Calculated properties

Compound; Space group; System; Theory; Remark; Result
amorphous In-Ga-Zn oxide (In:Ga:Zn = 5:1:6); -; "O atom (bonded to 2 In and 1 Zn; 3.16 Å from the defect) at an O vacancy holding one H (charge -1; as H on metal; the missing O was bonded to 1 In, 1 Ga and 2 Zn; nearest metals Zn at 2.0 Å, In at 2.1 Å, Zn at 2.3 Å, Ga at 2.4 Å and Zn at 2.9 Å)"; r2SCAN; "not checked against measurements; a learned potential made the glass; it may ionize in a larger cell; metals trap two of the electrons, and in HSE06 such forms are almost never as stable as charge +1; without the cell's charged background, about 0.2 eV higher per unit of positive charge; with the core hole its sign may differ"; "initial-state O 1s core-level shift (CLS) from the mean O binding energy in the defect-free film 0.10 eV; O 1s binding energy shift in the initial-state approximation, relative to the same atom without the defect 0.26 eV"
pristine (-111) facet of m-HfO2; -; "F atom (in F5Mo; bonded to Mo, and to 2 Hf of the surface) of the adsorbed product of the step MoF6 → MoF5* + F*, adsorbed at a surface density of 0.76 × 10¹⁴ per cm²"; PBEsol ΔSCF on r²SCAN+rVV10 geometries; "its lab check passed, but had no case like this; the product may have lower forms"; F 1s binding energy (referenced to the vacuum level of the adsorbate-free surface, calibrated to one measured line) 690.18 eV
Ta(NH3)I4_ads → Ta(NH2)(HI)I3_ads on TaN(10-11) (ε phase, N surface termination); -; -; optB88-vdW//rev-vdW-DF2; "the same calculation in rev-vdW-DF2 missed its lab check; only an estimate, as no saddle converged"; activation energy from the adsorbed reactant 1.97 eV
gas-phase reaction WF6 + SiH(OSiH3)3 → W(Si(OSiH3)3)F5 + HF; -; "second reactant: a molecular model of a hydride; surface modeled: silica"; PW6B95-D3(BJ)//ωB97X-D3(BJ); not checked against measurements; ΔH of reaction at 298 K 138.8 kJ mol⁻¹
gaseous TaCl4I; -; name: tetrachloroiodotantalum; ωB97M-V//ωB97X-D3(BJ); not checked against measurements; "ionisation energy (vertical) 9.84 eV; adiabatic ionization energy (AIE) 9.13 eV; adiabatic electron affinity (AEA) 2.92 eV"
AlN (aluminum nitride); No. 216; Mn_Al at the ISF on the (111) plane, charge state -1; r2SCAN; -; "m_Mn at the fault-plane nearest site 4.24 μ_B; magnetic moment of the manganese atom at a site remote from the fault plane 4.19 μ_B"
reaction [Pb(H2O)6]²⁺ + C6H4O2²⁻ ⇌ [Pb(C6H4O2)(H2O)2] + 4 H2O in aqueous solution; -; ligand, in any protonation state: catecholate; ωB97M-V/C-PCM//B3LYP-D4 with no outer waters; the same calculation in ωB97M-V/SMD missed its lab check; log₁₀ K_bind (25 °C) 42.1
the aqueous cleavage of the In-O bond of In(OH)2(H2O)-OIn(OH)2(H2O) (a cluster model of In2O3) by H3PO4; -; 3 further explicit waters, etchant at 1 mol/L, a path on which the metal first binds the new group; r²SCAN-D4/SMD//B3LYP-D4; "this method missed its lab check; the change with temperature is unreliable; the metal has fewer neighbors than in many solids, so may react far more easily than its film; the metal may hold too few waters; ωB97M-V's barriers on metals are below measured ones; forms with a further bridge, which can be much lower, were left out"; "log10 of the pseudo-first-order Eyring rate constant per bond in s⁻¹ at 80 °C and 1 mol/L etchant 8.1; log10 of the pseudo-first-order Eyring rate constant per bond in s⁻¹ at 160 °C and 1 mol/L etchant 9.0"
amorphous SiO2 with 4.1 OH/nm²; -; "reaction [C4H7O2]* + MoCl5 → Cl* + [C4H7O2]MoCl4 at a full inhibitor layer of butanoic acid (bound by nPrCOOH + OH* → C4H7O2* + H2O; 3.4 per nm²), at a gas pressure of 10 Pa, in a 1.45 nm² simulation cell"; transition-state theory on optB88-vdW//r²SCAN+rVV10; "not checked against measurements; an unconfirmed saddle; one patch of a glass that a learned potential made; the separated products may be too high; the slab has a lower form; with estimated vibrations"; "base-10 logarithm of the per-site net rate in s⁻¹ at 250 °C, assuming no competing reactions -5.6; base-10 logarithm of the per-site net rate in s⁻¹ at 400 °C, assuming no competing reactions -4.3; base-10 logarithm of the per-site net rate in s⁻¹ at 550 °C, assuming no competing reactions -3.6"
SiH4 on clean MgO(100); -; molecular adsorbate, areal density 0.71 nm⁻²; r²SCAN+rVV10; -; "Bader net charge on the adsorbed molecule or its fragments -0.05 e; adsorbate-induced shift of the vacuum level 0.02 eV"
gaseous CoOF; -; name: fluorooxocobalt; B2GP-PLYP-D3(BJ)//ωB97X-D3(BJ); not checked against measurements; "vertical EA 2.40 eV; adiabatic electron affinity (AEA) 2.41 eV; anion VDE 2.48 eV"
amorphous InGaZnO4 (cooled at 270 K/ps); -; "In atom (bonded to 5 O and 1 H; to 5 O without the defect; 1.94 Å from the defect) at interstitial H (charge -1; as H on metal; nearest metals Zn at 1.7 Å, In at 1.9 Å, Ga at 2.9 Å, In at 3.1 Å and Ga at 3.5 Å)"; r2SCAN; "not checked against measurements; a learned potential made the glass; usually not the lowest form at this charge; includes a lasting rearrangement of the glass; without the cell's charged background, about 0.2 eV higher per unit of positive charge; with the core hole its sign may differ"; "initial-state In 1s core-level shift (CLS) from the mean In binding energy in the defect-free film 0.10 eV; In 1s binding energy shift in the initial-state approximation, relative to the same atom without the defect -0.27 eV"
bare W(110); -; "reaction TaCl5 → TaCl4* + Cl* at a full inhibitor layer of butanethiol (bound by BuSH → C4H9* + S* + ½ H2; 2.7 per nm²), less one molecule per cell,, 1.48 nm² cell"; optB88-vdW//r²SCAN+rVV10; "not checked against measurements; an unconfirmed saddle; the inhibitors move aside, over an unknown barrier"; "ΔE‡ relative to the separated reactants -2.65 eV; Ea from the adsorbed state 0.38 eV"
SiCl2 on bare TiO2 anatase (101); -; molecular adsorbate, areal density 0.86 nm⁻²; r²SCAN+rVV10; the gap nearly closes, so it's sensitive to the cell and method; "non-local dispersion part of the adsorption energy -0.34 eV; ΔE_ZPE on adsorption 0.10 eV; largest harmonic wavenumber of the adsorbed species 904 cm⁻¹"
wurtzite GaN with 12.5% Zn and 12.5% Hf on the cation sublattice; -; 0 GPa, Ga36Zn6Hf6N48 quasirandom supercell, single configuration, one polar domain; PBEsol; not checked against measurements; "piezoelectric stress coefficient e33 1.44 C m⁻²; piezoelectric stress coefficient e31 -0.56 C m⁻²; piezoelectric stress coefficient e15 -0.26 C m⁻²; piezoelectric stress constant e31,f of a clamped thin film -1.13 C m⁻²"
Li/1T-HfSe2 monolayer with one upper-face Se monovacancy (one Li atom, no substrate); -; at the top of the penetration barrier; r²SCAN+rVV10; -; "height above the mid-plane of the sheet -0.26 Å; Bader charge on the Li atom 0.84 e; Hirshfeld atomic spin moment, Li 0.00 μ_B; net spin moment 1 μ_B; r_min(Li–Se) 2.36 Å; r_min(Li–Hf) 2.70 Å"
otherwise H-covered GaN(0001); -; "reaction SiH4(g) + NH2* → NH(SiH3)* + H2(g) (exchange with a surface group; the two bonds swap partners) at a surface Ga atom, H on three top atoms in four, a neighbouring Ga bears H, 1.05 nm² cell"; rev-vdW-DF2//r²SCAN+rVV10; "not checked against measurements; a higher saddle may lie on the way; the saddle covers only a later part of the step; the surface rearranged as it relaxed"; "activation barrier from the start of the path 1.15 eV; ΔETS with reactants at infinite separation as reference -0.32 eV; reverse barrier height with respect to the products in their adsorbed state 0.34 eV"
CH3NCCH2(ads) on Ru(10-11); -; -; RPBE//rev-vdW-DF2; the same calculation in rev-vdW-DF2 missed its lab check; "E_ads (negative if bound) -2.14 eV; formation energy relative to CH4(g), NH3(g) and H2(g) 3.23 eV"
HfZrO4; Pc; F on O's site next to a vacancy of O, polar orthorhombic phase, Hf and Zr in alternate (001) planes, charge -3, on the O site with 2 Hf at 2.04 to 2.13 Å and 1 Zr at 2.17 Å and the O site with 2 Zr at 2.04 to 2.16 Å and 1 Hf at 2.13 Å, atom: F with 1 Hf at 2.14 Å, 2 Zr at 2.23 to 2.27 Å and 6 O at 2.51 to 2.77 Å, part of the defect; PBEsol ΔSCF on r²SCAN geometries; "such values missed their lab check, which had only other elements; less sure, as charge may have moved towards the hole"; F 1s core-level binding energy shift relative to substitutional F on the O site in charge state +1 -0.90 eV
adsorbed O atom on suspended monolayer GeSe with the puckered, black-phosphorus-like structure; -; -; r²SCAN+rVV10; "the same atoms are lower as another defect; one charge is never the lowest in HSE06 (negative U); such values missed their lab check"; "(0/-) thermodynamic transition level above the valence band edge 1.20 eV; (0/-) thermodynamic transition level below the conduction band edge 0.41 eV; (0/-1) charge transition level relative to the vacuum level -3.79 eV"
N dopant on the O site at the 180° (010) domain wall in orthorhombic Pca2_1 Hf0.5Zr0.5O2; -; sign change of the tetragonal order parameter at a locally Pbca wall, polar sheets in register, layer-by-layer cation order along c, charge -1 defect at (x, y, z) = (0.25, 0.75, 0.25) of the nonpolar parent cell, 3-fold O site, one every 53 Å² of wall, O crosses the metal plane during wall migration; r²SCAN+rVV10; "not checked against measurements; uncorrected for its images' field, which can attract the wall"; "energy barrier for the domain wall to step through the defect in the easier direction 0.740 eV; domain-wall step barrier through the defect, harder direction 0.789 eV; Ea for domain-wall motion past the defect (overall, easy direction) 0.789 eV; highest overall energy barrier for domain-wall motion past the defect in the harder direction 0.818 eV"
(CH3)3CN(ads) layer on hex-MoSi2(10-11) (Si-term.); -; A = 1.78 nm²; rev-vdW-DF2; "the surface itself rearranges; may be far too high, as forms that rebuild the surface were set aside"; "work function Φ at 4.5 nm⁻² 3.18 eV; q_Bader per adsorbate (average, 4.5 nm⁻²) -1.47 e"
Co (cobalt); No. 194; freestanding 0.43 nm thick membrane with (10-10) surface orientation, made, conduction along [1-210] at 300 K, 4 layers of atoms, each face ending in Co and cut 0.71 Å above the layer beneath; RPBE on rescaled PBEsol geometries; not checked against measurements; "ballistic conductance per unit width 8.08 G₀/nm; specific ballistic conductance Gb/A 1.44 ×10¹⁵ S/m²; ballistic conductance per area normalized to the bulk value 1.35; CRTA conductivity divided by the bulk value at identical τ 1.36; ratio of majority-spin to total ballistic conductance 40 %"
an isolated pair of neutral F and Sb atoms; -; lowest electronic state found, relative to the separate atoms; scalar-relativistic Hartree-Fock; not checked against measurements; "interaction energy at a separation of 0.5 Å 921.6 eV; interaction energy at a separation of 0.6 Å 519.6 eV; interaction energy at a separation of 0.7 Å 310.4 eV; interaction energy at a separation of 0.8 Å 195.5 eV; interaction energy at a separation of 0.9 Å 126.5 eV; interaction energy at a separation of 1 Å 77.75 eV"
bare NiSi(010), in the setting Pnma, whose b is the shortest axis versus amorphous SiO2 with 4.1 OH per nm²; -; "initial uptake of HfCl4 after the inhibitor butanethiol (100 Pa; a full layer wherever it stays), precursor partial pressure 10 Pa"; transition-state theory on optB88-vdW//r²SCAN+rVV10 (no better than guessing on published processes); "r2SCAN+rVV10 missed its lab check on sticking probabilities; first steps on ideal surfaces, not a film's selectivity; one patch of a glass that a learned potential made; the limits are for a further step that takes 1 s or no time; the slab has a lower form; this approach missed its lab check on selectivity; uptake on NiSi(010) may be too low"; "lower limit of log10 of the uptake rate on NiSi(010) over that on SiO2 at 150 °C -7.5; lower limit of log10 of the uptake rate on NiSi(010) over that on SiO2 at 250 °C -9.4; lower limit of log10 of the uptake rate on NiSi(010) over that on SiO2 at 350 °C -10.5; upper bound on log10(r_NiSi(010)/r_SiO2) at 150 °C -4.1; upper bound on log10(r_NiSi(010)/r_SiO2) at 250 °C -4.3; upper bound on log10(r_NiSi(010)/r_SiO2) at 350 °C -4.3"
aqueous oxidation of the Si-H bond of Si(SiH3)(NH2)(OH)-H (a cluster model of silicon with nitrogen) by HO2⁻; -; multistep oxidation in 1 M etchant with 3 extra explicit solvent waters; r²SCAN-D4/SMD//B3LYP-D4; "this method missed its lab check; probably overstates the barrier, as another protonated group would leave first"; "maximum Gibbs energy rise from the reactants or any on- or off-path minimum to a later transition state at 25 °C 33.3 kJ mol⁻¹; log10 of the pseudo-first-order Eyring rate constant per bond in s⁻¹ at 25 °C and 1 mol/L etchant 7.0"
amorphous In-Zn oxide (In:Zn = 2:1); -; "O atom (bonded to 4 In; 3.28 Å from the defect) at interstitial H (charge -1; as H on metal; nearest metals In at 1.9 Å, In at 1.9 Å, In at 3.0 Å, In at 3.1 Å and In at 3.4 Å)"; HSE06 on r²SCAN geometries; "such values missed their lab check; a learned potential made the glass; the structure isn't a minimum in HSE06; usually not the lowest form at this charge"; nuclear quadrupole coupling constant C_Q of ¹⁷O 2.75 MHz
rutile GeO2; P42/mnm; As on Ge's site next to interstitial H, charge 0, atom: O with 1 H at 0.98 Å, 2 Ge at 1.92 Å, 1 As at 2.31 Å and 1 O at 2.44 Å, 1.0 Å from the defect; r2SCAN; -; "ground-state Bader charge of O -1.29 e; O Bader charge variation ΔQ with respect to the perfect lattice 0.00 e"
B20 CoSi; P213; Cu on Co's site; r2SCAN; not checked against measurements; "relaxation volume ΔV_rel 2.6 Å^3; rate of change of formation energy with (001) in-plane biaxial tensile strain -50 meV/%; dE_f/dε (uniaxial stress ∥ [100], tensile ε > 0) -18 meV/%"
a (101) superlattice of rutile TiO2 and SnO2; -; 1 and 1 cation planes in turn, stress-free, space group Pc, the ideal rutile cell's axes; PBEsol; "the same calculation in r2SCAN+rVV10 missed its lab check; the cell is polar, so this may be a frozen ferroelectric's response; undoped rutile TiO2 comes out much too soft"; "polar soft-mode frequency ωSM along a 156 cm⁻¹; soft-mode frequency ωs in the b direction 109 cm⁻¹; polar soft-mode frequency ωSM along c 340 cm⁻¹; a-axis soft-mode contribution normalized to the a-axis ionic dielectric constant 0.12; relative weight of the soft mode in the phonon part of the permittivity (E ∥ b) 0.22; c-axis soft-mode contribution normalized to the c-axis ionic dielectric constant 0.54"
thermal ALD of Mo on Mo(111) from MoOCl4, then NH3; -; doses: 10 Pa for 2 s then 100 Pa for 10 s, with 5 s purges; a mean-field microkinetic model on RPBE//rev-vdW-DF2 (worse than guessing on published processes); "this model missed its lab check; saturation is unsure, as dense layers rebuild the surface; etching; that may be false, as this functional puts deposition too far uphill"; "net Mo GPC at 200 °C -2.0 atoms/nm²; net Mo GPC at 300 °C -59 atoms/nm²; net Mo GPC at 400 °C -4800 atoms/nm²"
Mo3Sb7 (molybdenum antimonide); No. 229; r2SCAN lattice parameters and atomic positions; LAK; -; resistivity–mean free path product, constant-λ approximation 22.4 ×10⁻¹⁶ Ω m²